- wurtzite GaN [P63mc], interstitial H next to interstitial N, charge +1, spin 1/2, about C1 symmetry, nucleus: Ga with 4 N at 1.89 to 1.99 Å, 2.73 Å from the atom with the most spin: r²SCAN on HSE06 geometries (remark: the isotropic part lacks core polarization; in a test radical the isotropic part was over 25% off the all-electron value) gallium-69 contact hyperfine constant 80.1 MHz, anisotropic part (A∥ − a<sub>iso</sub>)/2 of the ⁶⁹Ga hyperfine interaction 14.8 MHz
- InGaZnO4 [P2/m], Mg on Zn's site next to interstitial F, Ga and Zn ordered in rows, charge 0, spin 1/2, about C1 symmetry, nucleus: Ga with 4 O at 1.81 to 1.86 Å, 1.81 Å from the atom with the most spin: PBEsol on HSE06 geometries (remark: a lower, rearranged state exists; the isotropic part lacks core polarization) gallium-69 contact hyperfine constant -63.6 MHz, anisotropic part (A∥ − a<sub>iso</sub>)/2 of the ⁶⁹Ga hyperfine interaction 0.07 MHz